crystal & space group & method & result \\
\hline
Mo4Ta3 & No. 12 & r²SCAN & average Ta-site bond length (14 nearest neighbors) 2.972 Å \\
Se2Te3Zn5 & No. 119 & LAK & mean atomic volume 27.5 Å3/atom \\